Simulation summary

At the ωB97M-V/SMD//B3LYP-D4 with 12 explicit outer waters level, the conversion of [Cu(H2O)6]²⁺ to dissolved [Cu(C8H4O4)(H2O)4] in water with uptake of one C8H4O4²⁻ and loss of 2 H2O (ligand, in any protonation state: phthalate) (remark: this method missed its lab check; the method's mean absolute error on like measurements is 2.5 log units) shows a decadic logarithm of the complexation constant at 25 °C of 6.8 and a ΔG° of reaction at 25 °C of -39.0 kJ/mol.
According to ωB97M-V/C-PCM//B3LYP-D4 with no outer waters, the reaction [Pb(C2H3N3)(H2O)5]²⁺ + C2H3N3 ⇌ [Pb(C2H3N3)2(H2O)3]²⁺ + 2 H2O in aqueous solution (ligand, in any protonation state: 1,2,4-triazole) (remark: the same calculation in ωB97M-V/SMD missed its lab check) has a decadic logarithm of the complexation constant at 25 °C of 0.3.
According to r²SCAN-D4/SMD//B3LYP-D4 with 12 explicit outer waters, the aqueous equilibrium [Ru(C2H4NO2)(H2O)4]⁺ + C2H4NO2⁻ ⇌ [Ru(C2H4NO2)2(H2O)2] + 2 H2O (ligand, in any protonation state: glycinate) (remark: the same calculation in ωB97M-V/SMD missed its lab check; the method's mean absolute error on like measurements is 2.9 log units) has a decadic logarithm of the complexation constant at 25 °C of 12.3.
According to r²SCAN-D4/SMD//B3LYP-D4 with no outer waters, the aqueous complexation reaction [Ti(H2O)6]³⁺ + HPO4²⁻ = [Ti(H2PO4)(OH)(H2O)4]⁺ + H2O (ligand, in any protonation state: phosphate) (remark: the same calculation in ωB97M-V/SMD missed its lab check; the method's mean absolute error on like measurements is 10.1 log units) has a decadic logarithm of the complexation constant at 25 °C of 27.2.
At the ωB97M-V/C-PCM//B3LYP-D4 with no outer waters level, the aqueous complexation reaction [Sn(C3H4N2)(H2O)3]2+ + C3H4N2 = [Sn(C3H4N2)2(H2O)2]2+ + H2O (ligand, in any protonation state: imidazole) (remark: the same calculation in ωB97M-V/SMD missed its lab check) shows a decadic logarithm of the complexation constant at 25 °C of 5.0.
According to LC-ωPBE-D3(BJ)/SMD//B3LYP-D4 with no outer waters, the aqueous equilibrium [La(H2O)9]³⁺ + Br⁻ ⇌ [LaBr(H2O)7]²⁺ + 2 H2O (remark: the same calculation in ωB97M-V/SMD missed its lab check; the method's mean absolute error on like measurements is 10.4 log units) has a decadic logarithm of the complexation constant at 25 °C of 2.1.
According to ωB97M-V/SMD//B3LYP-D4 with 12 explicit outer waters, the aqueous-phase ligand exchange [Co(H2O)6]²⁺ + C8H4O4²⁻ → [Co(C8H4O4)(H2O)5] + H2O (ligand, in any protonation state: phthalate) (remark: this method missed its lab check; the method's mean absolute error on like measurements is 2.5 log units) has a decadic logarithm of the complexation constant at 25 °C of 3.1 and a ΔG° of reaction at 25 °C of -17.6 kJ/mol.
According to r²SCAN-D4/SMD//B3LYP-D4 with no outer waters, the aqueous equilibrium [Hg(H2O)6]²⁺ + C10H12N2O8⁴⁻ ⇌ [Hg(C10H12N2O8)(H2O)]²⁻ + 5 H2O (ligand, in any protonation state: ethylenediaminetetraacetate) (remark: the same calculation in ωB97M-V/SMD missed its lab check; the method's mean absolute error on like measurements is 10.1 log units) has a decadic logarithm of the complexation constant at 25 °C of 46.0.
According to ωB97M-V/SMD//B3LYP-D4 with no outer waters, the aqueous equilibrium [La(SO4)(H2O)8]⁺ + SO4²⁻ ⇌ [La(SO4)2(H2O)7]⁻ + H2O (ligand, in any protonation state: sulfate) (remark: this method missed its lab check; the method's mean absolute error on like measurements is 9.3 log units) has a decadic logarithm of the complexation constant at 25 °C of 7.3 and a ΔG° of reaction at 25 °C of -41.5 kJ/mol.
According to ωB97M-V/SMD//B3LYP-D4 with no outer waters, the reaction [Sc(H3SiO4)(H2O)5]²⁺ + H3SiO4⁻ ⇌ [Sc(H3SiO4)2(H2O)4]⁺ + H2O in aqueous solution (ligand, in any protonation state: silicate) (remark: this method missed its lab check; the method's mean absolute error on like measurements is 9.3 log units) has a decadic logarithm of the complexation constant at 25 °C of 15.2 and a ΔG° of reaction at 25 °C of -86.7 kJ/mol.
According to LC-ωPBE-D3(BJ)/SMD//B3LYP-D4 with no outer waters, [Pt(C2H4NO2)(H2O)2]⁺(aq) + C2H4NO2⁻(aq) ⇌ [Pt(C2H4NO2)2](aq) + 2 H2O (ligand, in any protonation state: glycinate) (remark: the same calculation in ωB97M-V/SMD missed its lab check; the method's mean absolute error on like measurements is 10.4 log units) has a decadic logarithm of the complexation constant at 25 °C of 25.7.
At the LC-ωPBE-D3(BJ)/SMD//B3LYP-D4 with no outer waters level, the aqueous equilibrium [Pd(SO4)(H2O)3] + SO4²⁻ ⇌ [Pd(SO4)2(H2O)2]²⁻ + H2O (ligand, in any protonation state: sulfate) (remark: the same calculation in ωB97M-V/SMD missed its lab check; the method's mean absolute error on like measurements is 10.4 log units) shows a decadic logarithm of the complexation constant at 25 °C of 9.5.
According to r²SCAN-D4/SMD//B3LYP-D4 with no outer waters, the aqueous equilibrium [Ce(H2O)8]³⁺ + C8H4O4²⁻ ⇌ [Ce(C8H4O4)(H2O)8]⁺ (ligand, in any protonation state: phthalate) (remark: the same calculation in ωB97M-V/SMD missed its lab check; the method's mean absolute error on like measurements is 10.1 log units; Ce's f orbital was held fixed, which can move it by several kJ/mol) has a decadic logarithm of the complexation constant at 25 °C of 14.2.
At the ωB97M-V/SMD//B3LYP-D4 with 12 explicit outer waters plus a DLPNO-CCSD(T) correction found without them level, the reaction [Hg(C2H3N3)(H2O)5]²⁺ + C2H3N3 ⇌ [Hg(C2H3N3)2(H2O)3]²⁺ + 2 H2O in aqueous solution (ligand, in any protonation state: 1,2,4-triazole) (remark: the same calculation in ωB97M-V/SMD missed its lab check; the method's mean absolute error on like measurements is 2.3 log units) shows a decadic logarithm of the complexation constant at 25 °C of 9.1.